PBE0-D4//rev-vdW-DF2 run on solid Ru(C5Me5)(C5H7N2) (C5H7N2 has SMILES Cc1cc(C)[n-]n1), molecular crystal, space group P212121, 4 formula units per primitive cell (remark: the same calculation in rev-vdW-DF2 missed its lab check on differences between like compounds) finished: E_sub (no ZPE or thermal corrections) = 106.0 kJ/mol, enthalpy change on sublimation at 298 K = 99.4 kJ/mol, DFT-D4 dispersion term in the electronic sublimation energy = 105.7 kJ/mol
rev-vdW-DF2 run on solid Zn(ptac)2(CH4O)2 (CH4O has SMILES CO), molecular crystal, space group P-1, 1 formula unit per primitive cell (remark: this method missed its lab check on differences between like compounds; this functional's sublimation energies depend on the pseudopotentials) finished: E_sub (no ZPE or thermal corrections) = 190.9 kJ/mol, Δ_subH at 298 K (approximated by static Δ_subE − 2RT) = 185.9 kJ/mol, ΔE (crystal → unrelaxed gas-phase molecules) = 218.0 kJ/mol, monomer relaxation energy E(optimized) − E(crystal geometry) = -27.2 kJ/mol
rev-vdW-DF2 run on solid Zn(C8H17N2)2 (C8H17N2 has SMILES C=C([N-]N(C)C)C(C)(C)C), molecular crystal, space group P-1, 2 formula units per primitive cell (remark: this method missed its lab check on differences between like compounds; this functional's sublimation energies depend on the pseudopotentials) finished: E_sub (no ZPE or thermal corrections) = 118.3 kJ/mol, Δ_subH at 298 K (approximated by static Δ_subE − 2RT) = 113.3 kJ/mol, ΔE (crystal → unrelaxed gas-phase molecules) = 122.7 kJ/mol, monomer relaxation energy E(optimized) − E(crystal geometry) = -4.4 kJ/mol
rev-vdW-DF2 run on sublimation In2(C5H9O2)2(Et)4(s) → In2(C5H9O2)2(Et)4(g) (C5H9O2 has SMILES [O-]CC1CCCO1), molecular crystal, space group P21/c, 4 formula units per primitive cell, hypothetical packing copied from the Al analogue (remark: this method missed its lab check on differences between like compounds; this functional's sublimation energies depend on the pseudopotentials) finished: E_sub (no ZPE or thermal corrections) = 129.5 kJ/mol, Δ_subH at 298 K (approximated by static Δ_subE − 2RT) = 124.6 kJ/mol, ΔE (crystal → unrelaxed gas-phase molecules) = 144.2 kJ/mol, monomer relaxation energy E(optimized) − E(crystal geometry) = -14.7 kJ/mol
r²SCAN+rVV10//rev-vdW-DF2 run on solid Cu(acac)2, molecular crystal, space group P21/c, 2 formula units per primitive cell (remark: the same calculation in rev-vdW-DF2 missed its lab check on differences between like compounds) finished: E_sub (no ZPE or thermal corrections) = 141.9 kJ/mol, enthalpy change on sublimation at 298 K = 137.6 kJ/mol
r²SCAN+rVV10//rev-vdW-DF2 run on solid Hf(C9H13)(C5H5)Cl2 (C9H13 has SMILES CCCCc1ccc[cH-]1), molecular crystal, space group Pna21, 4 formula units per primitive cell, hypothetical packing copied from the Zr analogue (remark: the same calculation in rev-vdW-DF2 missed its lab check on differences between like compounds) finished: E_sub (no ZPE or thermal corrections) = 131.7 kJ/mol, Δ_subH at 298 K (approximated by static Δ_subE − 2RT) = 126.8 kJ/mol
r²SCAN+rVV10//rev-vdW-DF2 run on solid Os3(C5HF6N2)(CO)10H (C5HF6N2 has SMILES FC(F)(F)c1cc(C(F)(F)F)[n-]n1), molecular crystal, space group P21/c, 4 formula units per primitive cell (remark: the same calculation in rev-vdW-DF2 missed its lab check on differences between like compounds) finished: E_sub (no ZPE or thermal corrections) = 148.6 kJ/mol, Δ_subH at 298 K (approximated by static Δ_subE − 2RT) = 143.6 kJ/mol
r²SCAN-D4//rev-vdW-DF2 run on solid C3H6F5NOSi (SMILES C[N+]1(C)O[Si-]1(F)(F)C(F)(F)F), molecular crystal, space group Pnma, 4 formula units per primitive cell (remark: the same calculation in rev-vdW-DF2 missed its lab check on differences between like compounds; the molecule's bonding changes as it leaves the crystal) finished: E_sub (no ZPE or thermal corrections) = 71.4 kJ/mol, enthalpy change on sublimation at 298 K = 66.2 kJ/mol, DFT-D4 dispersion term in the electronic sublimation energy = 29.6 kJ/mol
PBE0-D4//rev-vdW-DF2 run on solid Cu(C13H25N2)(C8H18Si2) (C13H25N2 has SMILES CC(=CC(C)=NCC(C)C)[N-]CC(C)C, C8H18Si2 has SMILES C[Si](C)(C)C#C[Si](C)(C)C), molecular crystal, space group P-1, 2 formula units per primitive cell (remark: the same calculation in rev-vdW-DF2 missed its lab check on differences between like compounds) finished: E_sub (no ZPE or thermal corrections) = 124.3 kJ/mol, enthalpy change on sublimation at 298 K = 120.7 kJ/mol, DFT-D4 dispersion term in the electronic sublimation energy = 147.2 kJ/mol
PBE0-D4//rev-vdW-DF2 run on sublimation 1/2 Rh2(C5HF6N2)4(MeCN)2(s) → RhC12F12H5N5(g) (C5HF6N2 has SMILES FC(F)(F)c1cc(C(F)(F)F)[n-]n1), molecular crystal, space group P-1, 1 formula unit per primitive cell (remark: the same calculation in rev-vdW-DF2 missed its lab check on differences between like compounds) finished: E_sub (no ZPE or thermal corrections) = 345.1 kJ/mol, Δ_subH at 298 K (approximated by static Δ_subE − 2RT) = 340.1 kJ/mol
PBE0-D4//rev-vdW-DF2 run on sublimation Ga2(NEt2)2(tBu)2H2(s) → Ga2(NEt2)2(tBu)2H2(g), molecular crystal, space group P21/c, 2 formula units per primitive cell (remark: the same calculation in rev-vdW-DF2 missed its lab check on differences between like compounds) finished: E_sub (no ZPE or thermal corrections) = 101.7 kJ/mol, Δ_subH at 298 K (approximated by static Δ_subE − 2RT) = 96.7 kJ/mol, DFT-D4 dispersion term in the electronic sublimation energy = 115.9 kJ/mol
r²SCAN+rVV10//rev-vdW-DF2 run on solid Ru(C12H13)(C5H5) (C12H13 has SMILES C1=CC(CCc2ccc[cH-]2)=CC1), molecular crystal, space group P21/c, 4 formula units per primitive cell, hypothetical packing copied from the Fe analogue, an ordered model of a disordered crystal (remark: the same calculation in rev-vdW-DF2 missed its lab check on differences between like compounds) finished: E_sub (no ZPE or thermal corrections) = 138.5 kJ/mol, Δ_subH at 298 K (approximated by static Δ_subE − 2RT) = 133.6 kJ/mol
r²SCAN+rVV10//rev-vdW-DF2 run on solid C4H11ClSi (SMILES C[Si](C)(C)CCl), molecular crystal, space group Pna21, 4 formula units per primitive cell (remark: the same calculation in rev-vdW-DF2 missed its lab check on differences between like compounds) finished: E_sub (no ZPE or thermal corrections) = 59.0 kJ/mol, enthalpy change on sublimation at 298 K = 54.1 kJ/mol
PBE0-D4//rev-vdW-DF2 run on the sublimation 1/2 Os2(C5HF6N2)2(CO)6(s) → OsC8F6HN2O3(g) (C5HF6N2 has SMILES FC(F)(F)c1cc(C(F)(F)F)[n-]n1), molecular crystal, space group P-421m, 2 formula units per primitive cell (remark: the same calculation in rev-vdW-DF2 missed its lab check on differences between like compounds) finished: E_sub (no ZPE or thermal corrections) = 315.1 kJ/mol, enthalpy change on sublimation at 298 K = 306.2 kJ/mol
PBE0-D4//rev-vdW-DF2 run on solid Ru(C5H4Me)2, molecular crystal, space group P21/c, 4 formula units per primitive cell, hypothetical packing copied from the Fe analogue (remark: the same calculation in rev-vdW-DF2 missed its lab check on differences between like compounds) finished: E_sub (no ZPE or thermal corrections) = 83.4 kJ/mol, enthalpy change on sublimation at 298 K = 78.4 kJ/mol, DFT-D4 dispersion term in the electronic sublimation energy = 91.2 kJ/mol
rev-vdW-DF2 run on bulk solid Si2I6, molecular crystal, space group Pnma, 4 formula units per primitive cell (remark: this method missed its lab check on differences between like compounds; this functional's sublimation energies depend on the pseudopotentials) finished: E_sub (no ZPE or thermal corrections) = 120.9 kJ/mol, enthalpy change on sublimation at 298 K = 116.0 kJ/mol, ΔE (crystal → unrelaxed gas-phase molecules) = 121.8 kJ/mol, monomer relaxation energy E(optimized) − E(crystal geometry) = -0.9 kJ/mol
rev-vdW-DF2 run on solid Ta(C5H15N2Si)2(C6F5N)Cl (C5H15N2Si has SMILES CN(C)[N-][Si](C)(C)C, C6F5N has SMILES [N-2]c1c(F)c(F)c(F)c(F)c1F), molecular crystal, space group P21/c, 4 formula units per primitive cell (remark: this method missed its lab check on differences between like compounds; this functional's sublimation energies depend on the pseudopotentials) finished: E_sub (no ZPE or thermal corrections) = 149.6 kJ/mol, Δ_subH at 298 K (approximated by static Δ_subE − 2RT) = 144.6 kJ/mol, ΔE (crystal → unrelaxed gas-phase molecules) = 156.3 kJ/mol, monomer relaxation energy E(optimized) − E(crystal geometry) = -6.8 kJ/mol
r²SCAN+rVV10//rev-vdW-DF2 run on sublimation 1/2 Ga2(C6H14N3)2(Et)4(s) → GaC10H24N3(g), molecular crystal, space group P-1, 1 formula unit per primitive cell (remark: the same calculation in rev-vdW-DF2 missed its lab check on differences between like compounds) finished: E_sub (no ZPE or thermal corrections) = 197.6 kJ/mol, Δ_subH at 298 K (approximated by static Δ_subE − 2RT) = 192.6 kJ/mol
r²SCAN-D4//rev-vdW-DF2 run on solid Co(C5Me5)(cod), molecular crystal, space group P21/c, 4 formula units per primitive cell (remark: the same calculation in rev-vdW-DF2 missed its lab check on differences between like compounds) finished: E_sub (no ZPE or thermal corrections) = 99.0 kJ/mol, Δ_subH at 298 K (approximated by static Δ_subE − 2RT) = 94.1 kJ/mol, DFT-D4 dispersion term in the electronic sublimation energy = 68.8 kJ/mol
PBE0-D4//rev-vdW-DF2 run on sublimation 1/2 Ga2(tBu)2(NEtMe)2Cl2(s) → GaC7ClH17N(g), molecular crystal, space group P-421c, 4 formula units per primitive cell, hypothetical packing copied from the Al analogue (remark: the same calculation in rev-vdW-DF2 missed its lab check on differences between like compounds) finished: E_sub (no ZPE or thermal corrections) = 159.4 kJ/mol, Δ_subH at 298 K (approximated by static Δ_subE − 2RT) = 154.5 kJ/mol
r²SCAN-D4//rev-vdW-DF2 run on sublimation 1/2 Al2(NHtBu)2(NMe2)4(s) → AlC8H22N3(g), molecular crystal, space group P21/c, 2 formula units per primitive cell (remark: the same calculation in rev-vdW-DF2 missed its lab check on differences between like compounds) finished: E_sub (no ZPE or thermal corrections) = 186.8 kJ/mol, Δ_subH at 298 K (approximated by static Δ_subE − 2RT) = 181.9 kJ/mol
PBE0-D4//rev-vdW-DF2 run on solid Mo(C5H4tBu)2(Se2), molecular crystal, space group P21/c, 4 formula units per primitive cell (remark: the same calculation in rev-vdW-DF2 missed its lab check on differences between like compounds) finished: E_sub (no ZPE or thermal corrections) = 135.6 kJ/mol, Δ_subH at 298 K (approximated by static Δ_subE − 2RT) = 130.6 kJ/mol, DFT-D4 dispersion term in the electronic sublimation energy = 128.1 kJ/mol
rev-vdW-DF2 run on solid Al(C9H19N)(C3HF6O)3 (C9H19N has SMILES CC1(C)CCCC(C)(C)N1, C3HF6O has SMILES [O-]C(C(F)(F)F)C(F)(F)F), molecular crystal, space group P21/c, 4 formula units per primitive cell, hypothetical packing copied from the In analogue (remark: this method missed its lab check on differences between like compounds; this functional's sublimation energies depend on the pseudopotentials) finished: E_sub (no ZPE or thermal corrections) = 133.4 kJ/mol, Δ_subH at 298 K (approximated by static Δ_subE − 2RT) = 128.4 kJ/mol, ΔE (crystal → unrelaxed gas-phase molecules) = 137.8 kJ/mol, monomer relaxation energy E(optimized) − E(crystal geometry) = -4.4 kJ/mol
PBE0-D4//rev-vdW-DF2 run on solid Nd(C12H22NO2)3 (C12H22NO2 has SMILES CCC(C=C([O-])C(C)(C)C)=NCCOC), molecular crystal, space group P-1, 2 formula units per primitive cell (remark: the same calculation in rev-vdW-DF2 missed its lab check on differences between like compounds) finished: E_sub (no ZPE or thermal corrections) = 148.1 kJ/mol, Δ_subH at 298 K (approximated by static Δ_subE − 2RT) = 143.1 kJ/mol, DFT-D4 dispersion term in the electronic sublimation energy = 186.1 kJ/mol
r²SCAN-D4//rev-vdW-DF2 run on solid Zr(C14H14)Cl2 (C14H14 has SMILES c1c[cH-]c(C2CCC2c2ccc[cH-]2)c1), molecular crystal, space group P21/c, 4 formula units per primitive cell (remark: the same calculation in rev-vdW-DF2 missed its lab check on differences between like compounds) finished: E_sub (no ZPE or thermal corrections) = 109.9 kJ/mol, Δ_subH at 298 K (approximated by static Δ_subE − 2RT) = 105.0 kJ/mol, DFT-D4 dispersion term in the electronic sublimation energy = 62.6 kJ/mol
PBE0-D4//rev-vdW-DF2 run on sublimation Ga2(dmae)2(Me)4(s) → Ga2(dmae)2(Me)4(g), molecular crystal, space group Pna21, hypothetical packing copied from the In analogue (remark: the same calculation in rev-vdW-DF2 missed its lab check on differences between like compounds) finished: E_sub (no ZPE or thermal corrections) = 105.9 kJ/mol, enthalpy change on sublimation at 298 K = 101.4 kJ/mol, DFT-D4 dispersion term in the electronic sublimation energy = 113.4 kJ/mol
rev-vdW-DF2 run on sublimation Cu2(C11H23N2O)2(s) → Cu2(C11H23N2O)2(g) (C11H23N2O has SMILES CC(C)N=C([N-]C(C)C)OC(C)(C)C), molecular crystal, space group Pbca, 4 formula units per primitive cell (remark: this method missed its lab check on differences between like compounds; this functional's sublimation energies depend on the pseudopotentials) finished: E_sub (no ZPE or thermal corrections) = 161.9 kJ/mol, enthalpy change on sublimation at 298 K = 157.7 kJ/mol, ΔE (crystal → unrelaxed gas-phase molecules) = 176.4 kJ/mol, monomer relaxation energy E(optimized) − E(crystal geometry) = -14.5 kJ/mol
PBE0-D4//rev-vdW-DF2 run on solid Ru(C9H12)(C6H10)(CO) (C9H12 has SMILES C1=CC2CC=CC(C1)C2, C6H10 has SMILES C=C(C)C(=C)C), molecular crystal, space group P-1, 2 formula units per primitive cell (remark: the same calculation in rev-vdW-DF2 missed its lab check on differences between like compounds) finished: E_sub (no ZPE or thermal corrections) = 93.4 kJ/mol, Δ_subH at 298 K (approximated by static Δ_subE − 2RT) = 88.5 kJ/mol, DFT-D4 dispersion term in the electronic sublimation energy = 109.0 kJ/mol
r²SCAN+rVV10//rev-vdW-DF2 run on solid Ni(C8H17N4)2 (C8H17N4 has SMILES CN(C)N=CC=N[N-]C(C)(C)C), molecular crystal, space group P-1, 2 formula units per primitive cell (remark: the same calculation in rev-vdW-DF2 missed its lab check on differences between like compounds) finished: E_sub (no ZPE or thermal corrections) = 144.9 kJ/mol, Δ_subH at 298 K (approximated by static Δ_subE − 2RT) = 140.0 kJ/mol
r²SCAN+rVV10//rev-vdW-DF2 run on solid Rh(hfac)3, molecular crystal, space group P21/c, 4 formula units per primitive cell, hypothetical packing copied from the Cr analogue (remark: the same calculation in rev-vdW-DF2 missed its lab check on differences between like compounds) finished: E_sub (no ZPE or thermal corrections) = 155.0 kJ/mol, Δ_subH at 298 K (approximated by static Δ_subE − 2RT) = 150.0 kJ/mol
r²SCAN+rVV10//rev-vdW-DF2 run on sublimation Zn2(C6H12NS2)4(s) → Zn2(C6H12NS2)4(g) (C6H12NS2 has SMILES CCN(C(=S)[S-])C(C)C), molecular crystal, space group P21/c, 2 formula units per primitive cell (remark: the same calculation in rev-vdW-DF2 missed its lab check on differences between like compounds) finished: E_sub (no ZPE or thermal corrections) = 259.8 kJ/mol, enthalpy change on sublimation at 298 K = 258.2 kJ/mol
PBE0-D4//rev-vdW-DF2 run on the sublimation Mo2(iPr-amd)2(OAc)2(s) → Mo2(iPr-amd)2(OAc)2(g), molecular crystal, space group P-1, 1 formula unit per primitive cell (remark: the same calculation in rev-vdW-DF2 missed its lab check on differences between like compounds) finished: E_sub (no ZPE or thermal corrections) = 145.2 kJ/mol, Δ_subH at 298 K (approximated by static Δ_subE − 2RT) = 140.2 kJ/mol, DFT-D4 dispersion term in the electronic sublimation energy = 176.6 kJ/mol